Within DFT-r2SCAN, Hf2 Ni1 Si2(010) surface [C2/m, No. 12] (7.7 Å thick film) is found to have a surface energy of 2.53 J/m2. Ca1 Ga2 Ni2 [P4/nmm, No. 129] was studied in DFT-PBEsol (remark: without LO-TO splitting), where its highest zone-center phonon equals 248 cm-1. Within DFT-PBEsol, a Cs(Rb) center in F6 Hg1 Na1 Rb2 [I4/m, No. 87] (25% Cs-doped) (remark: doubtful: the average over energy may be far from the value at the Fermi level itself, and can even change the other way) is found to have a density of states within about 0.4 eV of the Fermi level of 0.504 states/eV per atom. Within MACE-MPA-0 (machine-learned potential), a Kr(i)^0 center in Bi1 N2 Sb1 Sr6 [Fm-3m, No. 225] (relative to the pure elements, supercell of 30 atoms) is found to have a formation energy of 1.23 eV. Within HSE06+D3, a 2D sheet of Mo2 S1 Se1 Te2 [Cm, No. 8] (2-layer) is found to have a cleavage energy of 0.36 J/m2. Within DFT-PBEsol, Hg1 S3 Zn2(110) surface [P21, No. 4] (3.8 Å thick film) is found to have a calculated smallest direct gap of 2.280 eV. Within DFT-r2SCAN, Ir substituting for Ni in L12 Ni3Sn [Pm-3m] (8.33% Ir) is found to have a lattice constant a of 3.718 Å, a mean distance from the doped site to its 12 nearest neighbours of 2.659 Å and a change in volume per atom of 2.430 %. Pt1 Sc2 Sn1(010) surface [P21/m, No. 11] (6.6 Å thick film) was studied in r2SCAN+SOC, where its work function equals 3.78 eV. Within r2SCAN+SOC, RbAlSbH [R3m] is found to have a hole mass (harmonic mean over directions) of 0.264 m_e. Within DFT-HSE06, a Sb(Te) center in a sheet of H1 I1 Te1 Zr1 (1 of 9 replaced) is found to have a calculated widest gap near the Fermi level of 1.287 eV, a calculated gap between filled and empty levels of 0.588 eV, a net spin moment of the cell of 1 μB and a largest spin moment on one atom of 0.290 μB. Within SG4, Ag2 Au2 Bi1 Sn1(100) surface [I4mm, No. 107] (6.2 Å thick film) (remark: doubtful: it includes the strain energy of another functional's geometry) is found to have a surface energy of 0.81 J/m2. Within r2SCAN0, F substituting for O in CaWO4 [I41/amd] (1 in 24) (remark: doubtful) is found to have a calculated widest gap near the Fermi level of 3.596 eV. Within DFT-HSE06, a Cd(Te)^0 center (site 1 of 3) in Cd1 Hg6 Se1 Te6 [Imm2, No. 44] (28 atoms/cell) is found to have a calculated gap between filled and empty levels of 0.000 eV. Be2 Se1 Te1(110) surface [I-42d, No. 122] (7.6 Å thick film) was studied in DFT-HSE06, where its mean distance to the nearest neighbour equals 2.228 Å, its distance between the film's outermost nuclei equals 6.141 Å and its shortest distance between two atoms equals 2.135 Å. Within DFT-HSE06, In4 Ir6 Sc3 Zr1 [Pm, No. 6] is found to have a density of states within about 0.4 eV of the Fermi level of 0.480 states/eV per atom. Within PBEsol+DMFT, ε-FeSi [P213] is found to have a largest lasting moment of a d shell in the paramagnet of 0.289 μB and a largest instantaneous moment of a d shell of 1.621 μB. Within SevenNet-0 (machine-learned potential), a N(C) center in C4 Nb1 Ti4 [I4/m, No. 87] (1 of 16 replaced) is found to have a substitution energy of -1.79 eV. In substituting for Ti in TiRh3 [Pm-3m] (1 in 8) was studied in r2SCAN+SOC, where its density of states within about 0.4 eV of the Fermi level equals 0.837 states/eV per atom. Within HSE12, Cu8 Si1(100) surface [I4/mmm, No. 139] (3.8 Å thick film) is found to have a calculated band gap of 0.00 eV. Within DFT-r2SCAN, a V(Si)^0 center (site 1 of 2) in As1 Si5 Y8 [I-4, No. 82] (relative to the pure elements, supercell of 28 atoms) is found to have a formation energy of 2.77 eV. Al1 In4 P3 Sb2 [Imm2, No. 44] was studied in MACE-MPA-0 (machine-learned potential), where its volume equals 28.6 Å³/atom. Be1 Hf1 Si1(11-20) surface [P63/mmc, No. 194] (3.7 Å thick film) was studied in PET-MAD-S 1.6 (machine-learned potential), where its surface energy equals 2.31 J/m2. Within DFT-r2SCAN, Ge1 In1 O3 [P-31m, No. 162] is found to have an electron effective mass of 0.25 m_e. Within PET-OMat-S (machine-learned potential), Ca2 Se3 Si1 Te1 [Amm2, No. 38] (remark: doubtful: the cell and its end members may not have kept one structure) is found to have an energy of mixing from Ca2SiSe4 and Ca2SiTe4 in the Cmmm structure of -13.55 meV/atom. Ba1 Br3 Rb1(100) surface [Pmmn, No. 59] (9.8 Å thick film) was studied in HSE12s (remark: doubtful: it includes the strain energy of another functional's geometry), where its surface energy equals 0.21 J/m2. Ga1 Hf1 Pd1 Ru1(100) surface [I-4m2, No. 119] (10.5 Å thick film) was studied in DFT-r2SCAN, where its density of states within about 0.2 eV of the Fermi level equals 0.508 states/eV per atom. Pb3 S1 Se1 Te1(110) surface [C2/m, No. 12] (12.4 Å thick film) was studied in r2SCAN+rVV10, where its electron affinity equals 3.61 eV. Within DFT-r2SCAN, Ag2 Mg4 Pd1 [R-3m, No. 166] is found to have a lattice constant a of 4.584 Å and a lattice constant c of 22.05 Å. La4 Sb1 Se2 Sn1 [P2/m, No. 10] was studied in DFT-r2SCAN (remark: doubtful), where its density of states within about 0.4 eV of the Fermi level equals 0.324 states/eV per atom. Co1 Fe8(110) surface [I4/mmm, No. 139] (11.9 Å thick film) was studied in DFT-PBEsol, where its magnetic moment equals 2.33 μB/atom. Ga1 Mn1 Ni1 Ru1(110) surface [F-43m, No. 216] (4.1 Å thick film) was studied in DFT-HSE06 (remark: doubtful), where its work function equals 4.16 eV. An In(Ga) center (3-fold site) in Ga5 N1 Sr6 [R-3c, No. 167] (1 of 10 replaced) was studied in vdW-DF2 (remark: doubtful: it includes the strain energy of another functional's geometry), where its substitution energy equals 0.09 eV.